According to HSE06@PBE, the (100) surface of HfO<sub>2</sub> (space group P4<sub>2</sub>/nmc) (slab thickness = 5.4 Å) has an ionization potential of 5.8 eV.

At the rev-vdW-DF2 level, a neutral hafnium-on-magnesium antisite (6-fold site) in ZrHfMg<sub>4</sub>O<sub>8</sub> (space group C2/m) (calculated in a cell of 28 atoms) (remark: doubtful: the moment doesn't fit the electron count, so bands are partly filled on this k-mesh) shows a net μ<sub>spin</sub> per cell of 1.396 μ_B and a maximum spin magnetic moment on a single atom of 0.546 μ_B.

According to r2SCAN, a neutral C interstitial in CuAl7 (space group P2/m) (32-atom cell, Al-rich) (remark: doubtful: it includes the strain energy of another functional's geometry) has an E<sub>f</sub> of 1.4 eV.

At the WC level, ZrHfCo<sub>4</sub>Si<sub>2</sub>Ge<sub>2</sub> (space group Amm2) shows a ΔE<sub>f</sub> of -0.6 eV atom⁻¹.